DFT-r2SCAN gives Pd$_{3}$PtZn in No. 15 a field gradient Vzz (Zn) of -0.60 ×10²¹ V/m², a field gradient's asymmetry (Zn) of 0.78, a quadrupole coupling size (Zn) of 1.78 MHz and a highest NQR line (Zn) of 0.489 MHz. DFT-r2SCAN gives Cs$_{2}$NaCaF$_{6}$ in No. 225 a field gradient Vzz (Cs) of 0.00 ×10²¹ V/m², a field gradient Vzz (Na) of 0.00 ×10²¹ V/m², a field gradient Vzz (Ca) of 0.00 ×10²¹ V/m², a field gradient Vzz (F) of -2.71 ×10²¹ V/m² and a field gradient's asymmetry (F) of 0.00. r²SCAN+rVV10 gives Tl$_{2}$PbSnCl$_{6}$ in No. 14 a field gradient Vzz (Tl) of -3.75 ×10²¹ V/m², a field gradient's asymmetry (Tl) of 0.49, a field gradient Vzz (Pb) of -2.54 ×10²¹ V/m², a field gradient's asymmetry (Pb) of 0.92, a field gradient Vzz (Sn) of -1.12 ×10²¹ V/m² and a field gradient's asymmetry (Sn) of 0.71. DFT-r2SCAN predicts that Ca$_{2}$Cu$_{4}$InGa$_{3}$ in No. 115 has a field gradient Vzz (Ca) of 0.68 ×10²¹ V/m², a field gradient's asymmetry (Ca) of 0.18, a quadrupole coupling size (Ca) of 0.669 MHz, a highest NQR line (Ca) of 0.143 MHz, a field gradient Vzz (In) of -7.05 ×10²¹ V/m² and a field gradient's asymmetry (In) of 0.00.